First-principles data

Q: What does r2SCAN+rVV10 give for the reaction [C4H9S]* + WOCl4 → Cl* + [C4H9S]WOCl3 at a full inhibitor layer of butanethiol (bound by BuSH → C4H9S* + ½ H2; 5.6 per nm²) on pristine (100) surface of TiN (1.78 nm² cell) (remark: not checked against measurements; from a constrained structure, not a true saddle; the reference layer relaxed to a lower form; the top may be a constrained point on the way into the layer)?
A: The ETS relative to the separated reactants is 1.08 eV.

Task: estimate the transition-state theory on r2SCAN+rVV10 result for the reaction O-H* + GaCl3 → O-GaCl2* + HCl on amorphous HfO2 with 6.7 OH per nm² (1.19 nm² cell, gas at 10 Pa) (remark: this method missed its lab check on sticking probabilities; a lower path may exist; an upper limit; one patch of a glass that a learned potential made; the products lie above the transition state; the saddle covers only an earlier part of the step; with estimated vibrations).
Answer: log10 of the reaction probability at 250 °C 0.0

Q: What does r2SCAN+rVV10 give for the reaction O-H* + HfCp(NMe2)3 → O-Hf(C5H5)(NMe2)2* + HNMe2 (HfCp(NMe2)3 = (cyclopentadienyl)tris(dimethylamido)hafnium) at a full inhibitor layer of CF3COOH (bound by CF3COOH + OH* → C2O2F3* + H2O; 3.4 per nm²), less one molecule per cell, on OH-terminated amorphous SiO₂ (4.1 OH nm⁻²) (1.45 nm² cell) (remark: not checked against measurements; one patch of a glass that a learned potential made; the slab has a lower form)?
A: The ETS relative to the separated reactants is -0.83 eV, the inhibitor-induced shift in transition-state energy (inhibited minus uninhibited surface, each at its best site) is 0.76 eV, the adsorbed-product state energy with respect to the isolated reactants is -1.28 eV and the overall reaction energy, separated reactants to separated products is -0.98 eV.

Task: estimate the r2SCAN+rVV10 result for HfCl4 adsorbed on a full inhibitor layer of imidazole (bound by imidazole → C3H3N2* + ½ H2; 6.1 per nm²), less one molecule per cell, on clean copper (111) surface (1.48 nm² cell).
Answer: closest Cl···H contact, Cl of the molecule to H of an inhibitor 2.51 Å, closest Hf···C contact, Hf of the molecule to C of an inhibitor 2.49 Å, z(Hf, precursor) − z(top heavy atom, undisturbed layer) 1.5 Å and net molecular charge in the adsorbed state (Bader partitioning) -0.19 e